Calculated properties

Q: What does rev-vdW-DF2 with HSE06 band edges give for substitutional C on the Al site (CAl) in ordered AlSb₀.₇₅As₀.₂₅ in P4̄3m, cubic (atomically ordered alloy, each species in equilibrium with its pure elemental phase) (remark: not checked against measurements)?
A: The formation energy with Fermi level in mid gap is 4.36 eV and the most stable charge with Fermi level in mid gap is 1 e.

Task: estimate the r2SCAN+rVV10 with HSE06 band edges result for Bi on S's site in 3R-MoS2 in R3m (on the 3a site with 3 Mo neighbours at a mean 2.40 Å, with the pure elements as reservoirs) (remark: not converged with the cell's size; not checked against measurements).
Answer: formation energy with Fermi level in mid gap 2.23 eV and most stable charge with Fermi level in mid gap -1 e

Q: What does r2SCAN with HSE06 band edges give for substitutional Mo on the Si site (MoSi) in Si₂CN₄ in Aea2, orthorhombic (using elemental reference phases for the atomic chemical potentials) (remark: not checked against measurements)?
A: The formation energy with Fermi level in mid gap is 4.10 eV and the most stable charge with Fermi level in mid gap is 0.00 e.

Task: estimate the r2SCAN with HSE06 band edges result for substitutional Ir on the Zn site (IrZn) in ordered Mg₀.₂₅Zn₀.₇₅Se in P4̄3m, cubic (atomically ordered alloy, each species in equilibrium with its pure elemental phase) (remark: not checked against measurements).
Answer: formation energy with Fermi level in mid gap 3.62 eV and most stable charge with Fermi level in mid gap 0.00 e

Task: estimate the rev-vdW-DF2 with HSE06 band edges result for Se on N's site in InAl7N8 in Cm (an ordered alloy, on the 2a site with 4 Al neighbours at a mean 1.94 Å, with the pure elements as reservoirs) (remark: not converged with the cell's size; not checked against measurements).
Answer: formation energy with Fermi level in mid gap 2.35 eV and most stable charge with Fermi level in mid gap 1 e